Simulation summary

ordered GaSb0.2As0.8 (space group I-4)
functional: r2SCAN+SOC
E_f: -0.40 eV atom⁻¹

Zr2SnS6 (space group C2/m)
functional: r2SCAN+rVV10
calculated minimum direct band gap: 1.439 eV